[PBEsol ΔSCF on r2SCAN+rVV10 geometries] clean bixbyite Y2O3(111) surface, S atom (in C2H5S; bonded to C, and to 3 Y of the surface) of reacted EtSH (split into C2H5S (on Y) and H (on O)), coverage 0.52 per nm² (remark: not checked against measurements; other products may be lower): S 2p3/2 BE shift from S bonded to H and C in ethyl mercaptan vapor = -2.79 eV
[PBEsol ΔSCF on r2SCAN+rVV10 geometries] hydroxylated α-cristobalite SiO2(101) (single silanols, 4.9 OH/nm²), S atom (in C2H7NSSb; bonded to H and Sb) of the adsorbed product of the step O-Sb(NMe2)2* + H2S → O-Sb(NMe2)(SH)* + HNMe2 (earlier: Sb(NMe2)3 binds at O-H and loses NMe2 as HNMe2), coverage 0.61 per nm² (remark: not checked against measurements; the product may have lower forms; less sure, as electrons probably drifted into a level that the hole pulls down): ΔBE(S 2p3/2) vs. gas-phase H2S (reference S bonded to 2 H) = -1.64 eV